First-principles data

We ran DFT (PBEsol) on Ag3Cu (space group I4/mmm) (remark: without LO-TO splitting) and found that its highest phonon wavenumber at q = 0 (without LO–TO splitting) is 193 cm-1.